monoclinic Sr2Ni(PO4)2 [P21/c], (100) slab, top layer a half-occupied layer of Sr2O2, then PO, from the bulk band edges / r2SCAN+U / electron affinity (EA) 1.1 eV